Relaxed structures from a DFT study of a regular Si-O bond near the interface of SiO2 on Si(001)

They can include metastable forms and reference structures, such as a clean host or a free molecule. Learned potentials proposed many of the starting structures, and made any amorphous part.

A reaction's end (H9NO86Si166), relaxed in r2SCAN:
262
Lattice="12.1738 0 0 0 12.1738 0 -0.3008 0.1299 29.8115" pbc="T T T"
O 0.978 8.326 0.003
O 5.974 6.066 0.103
Si 9.368 11.248 0.113
O 3.814 1.382 0.22
Si 2.471 8.952 0.414
Si 2.263 0.917 0.54
O 10.423 10.083 0.48
Si 4.487 5.547 0.643
Si 11.739 7.675 0.633
Si 7.122 10.565 0.627
Si 5.292 1.913 0.71
Si 11.911 3.906 0.733
Si 7.465 6.616 0.663
Si 9.565 3.279 0.897
O 9.887 0.299 1.021
Si 2.324 10.98 1.69
Si 3.523 7.336 1.829
Si 6.117 0.071 1.931
Si 1.117 2.429 1.948
Si 7.207 8.586 1.929
Si 10.913 9.427 1.925
Si 8.416 4.965 2.031
Si 12.107 5.865 1.984
Si 4.825 3.732 2.076
Si 9.665 1.391 2.224
Si 5.33 8.006 3.243
Si 0.515 10.415 3.17
Si 4.175 11.556 3.153
Si 2.919 3.136 3.317
Si 1.768 6.637 3.263
Si 9.042 9.089 3.331
Si 7.807 0.685 3.438
Si 6.647 4.283 3.412
Si 10.25 5.553 3.385
Si 11.585 1.78 3.453
Si 1.124 8.545 4.547
Si 3.545 1.217 4.566
Si 5.993 6.176 4.645
Si 4.752 9.799 4.633
Si 10.876 3.677 4.695
Si 2.363 4.913 4.726
Si 8.442 10.957 4.672
Si 12.124 12.107 4.728
Si 7.205 2.479 4.791
Si 9.651 7.34 4.761
Si 1.778 0.606 6.022
Si 5.33 1.833 6.024
Si 4.2 5.526 6.042
Si 11.519 7.968 6.022
Si 2.928 9.152 5.977
Si 6.593 10.366 6.015
Si 9.063 3.07 6.082
Si 0.518 4.304 6.051
Si 7.799 6.733 6.063
Si 10.259 11.554 6.051
Si 9.665 1.226 7.401
Si 1.138 2.451 7.372
Si 4.772 3.674 7.386
Si 8.425 4.9 7.417
Si 12.095 6.132 7.395
Si 3.562 7.35 7.383
Si 7.2 8.556 7.413
Si 10.874 9.752 7.422
Si 2.353 10.962 7.385
Si 5.981 12.192 7.382
Si 7.817 0.636 8.738
Si 11.489 1.854 8.747
Si 2.95 3.076 8.745
Si 6.595 4.269 8.762
Si 10.264 5.52 8.754
Si 1.747 6.723 8.752
Si 5.383 7.936 8.772
Si 9.037 9.142 8.776
Si 0.525 10.39 8.761
Si 4.167 11.57 8.752
Si -0.082 0.049 10.121
Si 3.554 1.242 10.097
Si 7.225 2.455 10.118
Si 10.889 3.689 10.11
Si 2.362 4.896 10.118
Si 5.979 6.09 10.137
Si 9.629 7.303 10.141
Si 1.115 8.545 10.098
Si 4.777 9.762 10.121
Si 8.427 10.994 10.105
Si 2.939 9.135 11.448
Si 1.736 0.658 11.488
Si 5.384 1.842 11.452
Si 9.053 3.1 11.471
Si 0.556 4.274 11.479
Si 4.16 5.492 11.525
Si 7.805 6.677 11.514
Si 11.469 7.923 11.464
Si 6.601 10.393 11.467
Si 10.25 11.622 11.46
Si 9.671 1.294 12.826
Si -0.048 6.097 12.818
Si 7.174 8.546 12.795
Si 10.821 9.764 12.775
Si 2.322 10.958 12.776
Si 5.986 12.219 12.836
Si 1.174 2.48 12.899
Si 4.795 3.634 12.854
Si 8.434 4.862 12.923
Si 3.521 7.344 12.86
Si 8.977 9.195 14.127
Si 0.489 10.321 14.098
Si 4.129 11.549 14.141
Si 7.822 0.743 14.167
Si 11.483 1.902 14.221
Si 10.341 5.507 14.198
Si 5.36 7.978 14.176
Si 3.039 3.007 14.293
Si 6.565 4.227 14.283
Si 1.726 6.688 14.254
Si 9.695 7.396 15.447
Si 8.357 11.061 15.448
Si -0.11 12.152 15.428
Si 5.958 6.162 15.501
Si 3.581 1.098 15.639
Si 2.5 4.887 15.609
Si 1.04 8.536 15.562
Si 4.758 9.781 15.564
Si 7.141 2.393 15.745
Si 10.91 3.709 15.652
Si 7.917 6.592 16.673
Si 10.272 11.428 16.732
Si 1.765 0.099 16.819
Si 2.813 9.343 16.834
Si 6.426 10.928 16.79
Si 8.869 3.553 16.898
Si 0.679 4.317 16.932
Si 11.238 8.446 16.886
Si 5.535 1.056 17
Si 4.29 5.58 17.033
O 8.27 5.063 17.144
O 10.737 9.949 17.275
O 2.287 10.808 17.344
O 0.403 5.776 17.603
H 4.782 4.349 17.723
H 10.031 0.133 17.909
O 7.811 7.619 17.938
O 1.258 0.751 18.228
O 1.04 3.34 18.194
O 3.038 8.416 18.176
O 6.869 10.161 18.186
O 9.195 3.095 18.439
O 11.328 7.828 18.401
Si 4.108 7.296 18.689
Si 11.704 6.325 18.847
Si 6.994 8.68 18.838
O 10.363 5.445 18.961
O 5.499 8.092 18.994
Si 1.587 2.091 19.057
Si 4.629 1.373 19.204
O 3.198 2.184 19.248
H 0.415 10.424 19.536
Si 9.649 4.146 19.598
O 4.395 12.043 19.81
O 3.702 6.648 20.129
H 11.316 9.578 20.057
O 5.635 2.177 20.191
O 0.391 6.301 20.187
O 7.815 8.839 20.22
N -0.033 10.075 20.377
O 0.785 1.978 20.462
O 10.743 3.405 20.492
O 8.398 4.659 20.451
H 2.207 11.048 20.568
O 6.061 5.736 20.807
H 11.819 10.895 20.88
O 8.014 1.491 21.066
Si 3.523 11.422 21.054
O 10.604 0.864 21.163
Si 11.535 2.208 21.193
O 8.714 11.158 21.167
H 1.119 8.983 21.284
Si 4.68 6.361 21.396
Si 6.564 2.049 21.511
Si 7.257 4.944 21.537
Si 8.117 9.701 21.558
Si 9.106 0.462 21.67
Si 0.521 6.957 21.661
O 1.542 8.192 21.724
O 4.259 10.145 21.701
O 6.737 3.529 22.138
O 11.202 7.443 22.08
O 3.369 0.387 22.198
O 5.046 7.71 22.199
O 4.026 5.244 22.361
O 6.741 9.799 22.379
O 9.227 9.031 22.497
O 5.887 1.074 22.625
O 0.965 5.734 22.62
Si 5.236 9.256 22.611
O 11.777 2.68 22.719
O 7.757 5.854 22.781
Si 4.367 1.142 23.215
O 3.941 2.69 23.198
O 9.956 4.594 23.213
Si 10.364 8.175 23.234
O 9.025 0.593 23.282
Si 3.911 4.235 23.615
Si 11.012 3.55 23.852
Si 8.921 5.648 23.884
Si 1.143 5.337 24.166
O 9.66 7.051 24.174
O 11.306 9.09 24.194
O 4.965 9.424 24.209
O 2.49 4.484 24.334
O 11.307 0.248 24.443
Si 9.868 0.968 24.603
O 4.272 0.441 24.68
O -0.07 4.389 24.691
O 5.076 4.513 24.713
O 10.143 2.551 24.776
O 1.717 11.998 24.942
O 1.196 6.686 25.033
O 4.802 7.051 25.157
O 8.355 5.071 25.273
Si 5.433 8.507 25.464
O 7.062 8.494 25.598
Si 0.237 12.152 25.582
Si 11.194 9.356 25.801
Si 3.102 12.276 25.751
O 9.09 0.471 25.906
Si 4.954 5.622 25.887
O 9.601 9.428 26.06
O -0.226 10.732 26.251
Si 1.134 7.377 26.488
O 2.267 8.53 26.535
O 0.326 1.301 26.556
O 11.87 8.124 26.626
Si 8.09 9.263 26.597
O 2.92 1.397 26.718
O 3.315 11.011 26.73
Si 7.742 5.065 26.759
O 3.684 5.246 26.791
O 6.284 5.76 26.785
O 7.48 10.753 26.796
O 4.83 8.983 26.896
O 7.44 3.547 27.203
Si 8.294 12.097 27.18
Si 3.335 9.489 27.272
Si 1.565 1.918 27.45
O 1.748 3.54 27.616
O 1.383 6.201 27.596
O 7.272 1.024 27.758
Si 2.473 4.998 27.82
O 8.745 5.863 27.757
O 8.197 8.469 28.001
Si 7.281 2.501 28.413
O 9.334 11.728 28.361
Si 8.748 7.149 28.781
O 1.28 1.198 28.877
O 3.035 9.403 28.863
H -0.163 4.274 29.135
H 6.037 10.481 29.193
O 5.891 2.594 29.253
O 3.148 5.144 29.29
O 10.275 7.417 29.323
O 8.562 2.779 29.353

A reaction's end (H9NO86Si166), relaxed in r2SCAN:
262
Lattice="12.1738 0 0 0 12.1738 0 -0.3008 0.1299 29.8115" pbc="T T T"
O 0.971 8.323 0
O 5.984 6.067 0.102
Si 9.361 11.242 0.127
O 3.814 1.389 0.212
Si 2.468 8.942 0.407
Si 2.265 0.922 0.545
O 10.422 10.083 0.486
Si 4.497 5.546 0.641
Si 11.732 7.672 0.634
Si 7.117 10.562 0.641
Si 5.293 1.92 0.702
Si 11.913 3.905 0.737
Si 7.469 6.615 0.678
Si 9.565 3.281 0.896
O 9.883 0.302 1.018
Si 2.329 10.978 1.682
Si 3.523 7.332 1.825
Si 6.117 0.079 1.931
Si 7.209 8.584 1.942
Si 10.914 9.425 1.931
Si 1.12 2.432 1.956
Si 8.42 4.962 2.041
Si 12.106 5.865 1.987
Si 4.828 3.733 2.077
Si 9.665 1.393 2.224
Si 5.328 8.003 3.246
Si 0.52 10.415 3.168
Si 4.177 11.558 3.152
Si 2.924 3.139 3.321
Si 1.769 6.638 3.263
Si 9.046 9.091 3.339
Si 7.809 0.688 3.441
Si 6.649 4.282 3.419
Si 10.253 5.554 3.394
Si 11.584 1.783 3.457
Si 1.129 8.548 4.548
Si 3.549 1.218 4.569
Si 4.754 9.8 4.633
Si 10.879 3.679 4.704
Si 2.368 4.916 4.729
Si 5.995 6.176 4.652
Si 8.446 10.961 4.677
Si -0.044 12.109 4.728
Si 7.209 2.48 4.798
Si 9.655 7.342 4.769
Si 1.783 0.608 6.026
Si 5.334 1.833 6.03
Si 4.202 5.527 6.049
Si 11.526 7.972 6.026
Si 2.932 9.156 5.979
Si 6.596 10.364 6.016
Si 9.066 3.075 6.091
Si 0.525 4.306 6.056
Si 7.802 6.737 6.069
Si 10.265 11.558 6.054
Si 9.673 1.231 7.408
Si 1.147 2.454 7.377
Si 4.776 3.674 7.393
Si 8.427 4.908 7.426
Si -0.07 6.137 7.399
Si 3.567 7.355 7.386
Si 7.206 8.561 7.421
Si 10.883 9.757 7.426
Si 2.359 10.965 7.391
Si 5.984 12.188 7.385
Si 7.821 0.633 8.735
Si 11.5 1.859 8.754
Si 2.957 3.076 8.755
Si 6.594 4.282 8.772
Si 10.274 5.525 8.758
Si 1.753 6.731 8.758
Si 5.385 7.943 8.778
Si 9.048 9.146 8.78
Si 0.533 10.394 8.769
Si 4.172 11.571 8.762
Si -0.074 0.053 10.131
Si 3.559 1.241 10.111
Si 7.229 2.456 10.107
Si 10.902 3.695 10.115
Si 2.373 4.904 10.12
Si 9.644 7.307 10.145
Si 1.122 8.55 10.11
Si 4.785 9.766 10.136
Si 8.442 11 10.108
Si 5.977 6.106 10.153
Si 1.742 0.654 11.507
Si 5.391 1.864 11.452
Si 9.059 3.087 11.454
Si 0.573 4.289 11.484
Si 4.148 5.519 11.547
Si 7.819 6.681 11.512
Si 11.482 7.926 11.479
Si 2.942 9.141 11.467
Si 6.621 10.392 11.468
Si 10.265 11.62 11.474
Si 6.013 0.062 12.814
Si 9.685 1.299 12.83
Si -0.053 6.095 12.837
Si 7.218 8.555 12.802
Si 10.813 9.757 12.796
Si 2.318 10.951 12.808
Si 1.186 2.491 12.9
Si 4.797 3.66 12.86
Si 8.445 4.843 12.891
Si 3.496 7.367 12.911
Si 0.47 10.317 14.138
Si 4.16 11.58 14.113
Si 7.839 0.734 14.17
Si 11.501 1.919 14.226
Si 10.305 5.526 14.175
Si 5.395 7.98 14.155
Si 9.024 9.118 14.18
Si 3.038 3.044 14.3
Si 6.587 4.24 14.264
Si 1.676 6.726 14.328
Si 8.415 11.044 15.438
Si -0.078 12.172 15.433
Si 6.061 6.194 15.489
Si 9.98 7.425 15.49
Si 4.863 9.827 15.503
Si 3.633 1.134 15.616
Si 10.931 3.741 15.634
Si 2.512 4.926 15.64
Si 7.162 2.408 15.73
Si 1.019 8.599 15.69
Si 8.105 6.626 16.561
Si 10.271 11.563 16.746
Si 1.832 0.143 16.781
Si 2.951 9.395 16.755
Si 6.495 10.945 16.789
Si 8.896 3.563 16.872
Si 5.568 1.066 17.01
Si 0.669 4.386 16.956
Si 4.371 5.581 16.989
O 8.355 5.093 17.128
O 2.415 10.864 17.324
O 10.683 10.161 17.513
O 0.325 5.86 17.639
Si 11.854 9.05 17.637
H 4.835 4.349 17.699
H 9.968 0.418 17.78
O 7.986 7.657 17.866
O 3.246 8.49 18.113
O 1.3 0.81 18.178
O 1.022 3.422 18.247
O 6.89 10.14 18.188
H 9.969 7.735 18.284
O 9.152 3.047 18.417
Si 4.22 7.288 18.624
N 10.919 7.842 18.662
Si 7.102 8.648 18.787
H 1.336 10.067 18.772
Si 11.649 6.238 18.938
O 0.62 9.441 18.935
O 5.656 7.973 18.984
Si 1.588 2.132 19.05
O 10.365 5.322 19.084
Si 4.615 1.375 19.207
O 3.201 2.226 19.262
Si 9.585 4.018 19.635
H 10.816 8.314 19.567
O 4.322 12.046 19.811
O 3.724 6.681 20.063
O 5.64 2.133 20.215
O 0.432 6.363 20.205
O 7.951 8.78 20.167
O 0.774 1.96 20.447
O 10.658 3.272 20.538
O 8.33 4.571 20.453
H 2.129 11.036 20.585
O 6.018 5.672 20.841
Si 3.468 11.407 21.05
O 8.024 1.468 21.118
O 8.693 11.127 21.108
O 10.62 0.774 21.211
Si 11.535 2.123 21.217
H 2.024 8.542 21.235
Si 4.633 6.334 21.367
Si 6.558 2.009 21.541
Si 8.118 9.673 21.51
Si 7.222 4.892 21.563
Si 9.107 0.399 21.677
Si 0.545 6.937 21.714
O 4.163 10.079 21.66
O 1.817 7.903 21.923
O 11.315 7.706 21.992
O 3.336 0.339 22.222
O 6.712 3.485 22.189
O 5.007 7.671 22.188
O 6.685 9.768 22.227
O 3.907 5.227 22.298
O 9.181 9.037 22.533
O 5.858 1.034 22.642
Si 5.201 9.225 22.555
O 11.795 2.628 22.733
O 0.699 5.67 22.688
O 7.772 5.829 22.767
Si 4.335 1.122 23.22
O 3.899 2.67 23.163
O 9.962 4.544 23.178
Si 10.393 8.238 23.213
O 8.997 0.449 23.292
Si 3.833 4.22 23.563
Si 10.98 3.479 23.848
Si 8.96 5.628 23.848
O 9.773 7.007 24.066
Si 1.037 5.271 24.214
O 11.298 9.132 24.219
O 4.99 9.427 24.158
O 2.408 4.448 24.282
O 11.291 0.227 24.461
Si 9.828 0.896 24.596
O 5.007 4.526 24.643
O 4.243 0.444 24.693
O 10.05 2.491 24.716
O -0.136 4.293 24.764
O 1.691 11.993 24.96
O 1.132 6.63 25.061
O 4.792 7.059 25.116
O 8.406 5.104 25.262
Si 5.429 8.51 25.428
O 7.056 8.492 25.585
Si 0.215 12.154 25.609
Si 4.927 5.622 25.834
Si 11.176 9.368 25.833
Si 3.077 12.274 25.766
O 9.068 0.426 25.915
O 9.58 9.415 26.072
O -0.249 10.742 26.296
Si 1.114 7.367 26.498
O 2.254 8.515 26.498
O 0.307 1.314 26.566
O 11.856 8.127 26.638
Si 8.066 9.255 26.609
O 2.902 1.397 26.73
Si 7.744 5.064 26.733
O 3.657 5.258 26.747
O 6.272 5.73 26.712
O 3.29 11.004 26.736
O 7.448 10.741 26.814
O 4.813 8.986 26.853
O 7.452 3.543 27.177
Si 8.269 12.081 27.197
Si 3.318 9.474 27.252
Si 1.55 1.928 27.46
O 1.744 3.55 27.608
O 1.383 6.21 27.619
O 7.263 1.028 27.761
Si 2.477 5.004 27.814
O 8.717 5.868 27.753
O 8.17 8.46 28.008
Si 7.282 2.511 28.404
O 9.315 11.712 28.37
Si 8.737 7.145 28.789
O 3.024 9.366 28.841
O 1.268 1.212 28.886
H -0.16 4.274 29.139
O 5.889 2.61 29.241
H 6.036 10.476 29.204
O 8.56 2.795 29.345
O 3.18 5.14 29.268
O 10.269 7.417 29.316

A reaction's end (H9NO86Si166), relaxed in r2SCAN:
262
Lattice="12.1738 0 0 0 12.1738 0 -0.3008 0.1299 29.8115" pbc="T T T"
O 0.98 8.324 0.004
O 5.977 6.063 0.104
Si 9.371 11.245 0.115
O 3.816 1.379 0.221
Si 2.473 8.949 0.415
Si 2.265 0.915 0.541
O 10.425 10.081 0.481
Si 4.489 5.545 0.644
Si 11.741 7.673 0.634
Si 7.124 10.563 0.629
Si 5.294 1.911 0.711
Si 11.914 3.904 0.734
Si 7.467 6.614 0.665
Si 9.567 3.276 0.898
O 9.889 0.296 1.022
Si 2.326 10.977 1.691
Si 3.526 7.334 1.83
Si 6.119 0.069 1.932
Si 1.119 2.427 1.95
Si 7.21 8.583 1.931
Si 10.915 9.425 1.927
Si 8.419 4.962 2.033
Si 12.109 5.863 1.986
Si 4.827 3.73 2.077
Si 9.667 1.388 2.225
Si 5.332 8.004 3.244
Si 0.517 10.412 3.171
Si 4.177 11.554 3.154
Si 2.922 3.134 3.319
Si 1.77 6.635 3.264
Si 9.044 9.087 3.332
Si 7.809 0.683 3.44
Si 6.65 4.281 3.413
Si 10.252 5.55 3.387
Si 11.587 1.778 3.454
Si 1.126 8.543 4.548
Si 3.547 1.215 4.568
Si 5.995 6.174 4.646
Si 4.754 9.796 4.635
Si 10.878 3.675 4.697
Si 2.366 4.911 4.727
Si 8.444 10.954 4.674
Si -0.047 12.105 4.729
Si 7.207 2.477 4.792
Si 9.653 7.337 4.763
Si 1.78 0.604 6.024
Si 5.332 1.831 6.026
Si 4.202 5.524 6.043
Si 11.522 7.966 6.024
Si 2.93 9.15 5.978
Si 6.596 10.363 6.017
Si 9.066 3.068 6.083
Si 0.521 4.301 6.052
Si 7.802 6.731 6.064
Si 10.261 11.552 6.052
Si 9.667 1.223 7.403
Si 1.14 2.449 7.374
Si 4.774 3.672 7.388
Si 8.427 4.898 7.418
Si 12.098 6.13 7.397
Si 3.564 7.347 7.384
Si 7.203 8.554 7.415
Si 10.876 9.75 7.423
Si 2.356 10.96 7.386
Si 5.984 12.19 7.384
Si 7.819 0.634 8.739
Si 11.491 1.852 8.749
Si 2.953 3.074 8.746
Si 6.597 4.267 8.764
Si 10.266 5.518 8.755
Si 1.749 6.721 8.754
Si 5.385 7.934 8.773
Si 9.039 9.14 8.778
Si 0.527 10.388 8.763
Si 4.169 11.568 8.753
Si -0.08 0.047 10.123
Si 3.556 1.24 10.099
Si 7.227 2.453 10.12
Si 10.891 3.687 10.112
Si 2.365 4.894 10.119
Si 5.981 6.088 10.138
Si 9.631 7.3 10.142
Si 1.117 8.543 10.1
Si 4.779 9.761 10.123
Si 8.429 10.992 10.107
Si 2.941 9.133 11.45
Si 1.738 0.656 11.489
Si 5.386 1.84 11.453
Si 9.056 3.098 11.473
Si 0.558 4.271 11.48
Si 4.162 5.49 11.526
Si 7.808 6.675 11.515
Si 11.471 7.921 11.466
Si 6.603 10.391 11.469
Si 10.253 11.62 11.462
Si 9.673 1.292 12.828
Si -0.046 6.095 12.82
Si 7.177 8.544 12.797
Si 10.823 9.762 12.777
Si 2.324 10.956 12.777
Si 5.988 12.217 12.837
Si 1.177 2.478 12.901
Si 4.798 3.632 12.856
Si 8.436 4.86 12.925
Si 3.524 7.343 12.861
Si 8.979 9.193 14.129
Si 0.491 10.319 14.1
Si 4.131 11.547 14.142
Si 7.824 0.741 14.168
Si 11.485 1.9 14.223
Si 10.343 5.505 14.2
Si 5.362 7.976 14.178
Si 3.041 3.006 14.295
Si 6.568 4.225 14.285
Si 1.728 6.686 14.256
Si 9.698 7.395 15.449
Si 8.359 11.059 15.45
Si -0.108 12.15 15.43
Si 5.961 6.16 15.502
Si 3.583 1.096 15.64
Si 2.502 4.886 15.61
Si 1.042 8.534 15.564
Si 4.76 9.779 15.566
Si 7.143 2.391 15.747
Si 10.912 3.707 15.654
Si 7.92 6.59 16.674
Si 10.274 11.426 16.733
Si 1.767 0.097 16.821
Si 2.816 9.341 16.836
Si 6.428 10.925 16.791
Si 8.872 3.551 16.9
Si 0.681 4.315 16.934
Si 11.24 8.444 16.888
Si 5.538 1.054 17.002
Si 4.293 5.578 17.034
O 8.272 5.061 17.145
O 10.74 9.947 17.277
O 2.29 10.806 17.345
O 0.406 5.774 17.605
H 4.785 4.347 17.725
H 10.034 0.131 17.91
O 7.813 7.617 17.939
O 1.261 0.749 18.229
O 1.042 3.338 18.196
O 3.04 8.414 18.178
O 6.871 10.159 18.188
O 9.198 3.093 18.441
O 11.331 7.826 18.403
Si 4.111 7.294 18.69
Si 11.707 6.323 18.849
Si 6.996 8.678 18.839
O 10.366 5.444 18.964
O 5.501 8.09 18.996
Si 1.589 2.089 19.059
Si 4.631 1.37 19.206
O 3.2 2.182 19.25
H 0.418 10.418 19.54
Si 9.652 4.144 19.6
O 4.397 12.041 19.811
O 3.704 6.645 20.13
H 11.319 9.574 20.064
O 5.638 2.174 20.193
O 0.395 6.3 20.189
O 7.818 8.837 20.222
N -0.028 10.069 20.382
O 0.787 1.976 20.463
O 10.745 3.403 20.495
O 8.4 4.657 20.452
H 2.21 11.044 20.57
O 6.063 5.733 20.809
H 11.827 10.888 20.888
O 8.017 1.488 21.068
Si 3.526 11.419 21.055
O 10.606 0.861 21.164
Si 11.537 2.205 21.194
O 8.716 11.156 21.167
H 1.128 8.977 21.29
Si 4.682 6.358 21.398
Si 6.566 2.047 21.512
Si 7.26 4.941 21.539
Si 8.12 9.698 21.559
Si 9.108 0.46 21.671
Si 0.525 6.953 21.664
O 1.548 8.186 21.729
O 4.263 10.143 21.703
O 6.74 3.526 22.139
O 11.206 7.441 22.083
O 3.37 0.385 22.198
O 5.048 7.707 22.2
O 4.027 5.242 22.362
O 6.744 9.796 22.381
O 9.231 9.029 22.498
O 5.889 1.071 22.627
O 0.966 5.729 22.622
Si 5.239 9.253 22.612
O 11.779 2.677 22.72
O 7.76 5.851 22.782
Si 4.369 1.139 23.216
O 3.943 2.688 23.199
O 9.959 4.592 23.215
Si 10.367 8.173 23.236
O 9.027 0.589 23.283
Si 3.913 4.232 23.616
Si 11.014 3.547 23.853
Si 8.924 5.646 23.886
Si 1.145 5.332 24.168
O 9.663 7.049 24.176
O 11.309 9.089 24.195
O 4.968 9.422 24.21
O 2.492 4.481 24.336
O 11.309 0.245 24.444
Si 9.87 0.965 24.604
O 4.274 0.438 24.681
O -0.068 4.385 24.694
O 5.079 4.51 24.714
O 10.144 2.548 24.777
O 1.719 11.995 24.942
O 1.197 6.683 25.034
O 4.804 7.049 25.158
O 8.358 5.069 25.274
Si 5.436 8.504 25.465
O 7.064 8.492 25.6
Si 0.239 12.149 25.583
Si 11.196 9.354 25.803
Si 3.104 12.273 25.752
O 9.092 0.468 25.907
Si 4.957 5.619 25.888
O 9.603 9.426 26.061
O -0.223 10.73 26.253
Si 1.136 7.374 26.488
O 2.27 8.526 26.535
O 0.328 1.299 26.557
O 11.873 8.122 26.628
Si 8.092 9.26 26.599
O 2.922 1.394 26.719
O 3.317 11.008 26.731
Si 7.744 5.063 26.761
O 3.687 5.244 26.793
O 6.287 5.757 26.786
O 7.482 10.751 26.797
O 4.832 8.98 26.897
O 7.442 3.545 27.204
Si 8.296 12.094 27.181
Si 3.337 9.486 27.272
Si 1.568 1.916 27.451
O 1.751 3.537 27.616
O 1.385 6.198 27.597
O 7.274 1.021 27.759
Si 2.476 4.995 27.821
O 8.748 5.861 27.759
O 8.199 8.467 28.003
Si 7.284 2.498 28.414
O 9.336 11.725 28.363
Si 8.75 7.146 28.782
O 1.282 1.195 28.878
O 3.037 9.4 28.863
H -0.161 4.271 29.136
H 6.039 10.479 29.195
O 5.893 2.592 29.254
O 3.15 5.141 29.291
O 10.277 7.414 29.324
O 8.565 2.776 29.354
